DFT results

Calculations on B1 K3 O3 (P-1, triclinic) with GGA-PBE yield a magnetization M of 0.00 Bohr magnetons per atom.
Calculations on Au1 C3 N3 Ni1 (P2₁/m, monoclinic) with r²SCAN yield a magnetization M of 0.00 Bohr magnetons per atom.
Calculations on TlPS3 (Immm) with r2SCAN+rVV10 yield a magnetization M of 0.00 Bohr magnetons per atom.
With r²SCAN, we obtain for Ca1 Hf1 N2 (P4/nmm, tetragonal) a magnetization M of 0.00 Bohr magnetons per atom.
Calculations on Pb1 Th1 (Pnma, orthorhombic) with r²SCAN yield a magnetization M of 0.00 Bohr magnetons per atom.
Calculations on Fe1 Ge1 Mn1 (P-3m1, trigonal) with r2SCAN+rVV10 yield a magnetization M of 0.53 Bohr magnetons per atom.
With GGA-PBE, we obtain for B2 Na1 (P6/mmm, hexagonal) a magnetization M of 0.00 Bohr magnetons per atom.
With HSE06, we obtain for Rb3P7 (P41) a magnetization M of 0.00 Bohr magnetons per atom.
With r²SCAN, we obtain for Na2 S2 Zn1 (P-4m2, tetragonal) a magnetization M of 0.00 Bohr magnetons per atom.
Calculations on Ga1 Li1 Nb1 Rh1 (F-43m, cubic) with r²SCAN yield a magnetization M of 0.00 Bohr magnetons per atom.
Calculations on Co1 O3 Rb1 (P6₃/mmc, hexagonal) with r²SCAN yield a magnetization M of 0.40 Bohr magnetons per atom.
Calculations on H6 Mn3 Re1 (R-3m, rhombohedral) with r2SCAN+rVV10 yield a magnetization M of 0.00 Bohr magnetons per atom.